First-principles data

Q: What does r2SCAN+rVV10 give for a 4-atom Ir nanocluster on the hydroxylated α-Al2O3(0001) surface carrying 15.3 bridging OH per nm² (no chemical reaction with the support) (remark: this method missed its lab check; the flat form isn't level)?
A: The energy of the heaped or upright form less the flat-lying form is -0.67 eV.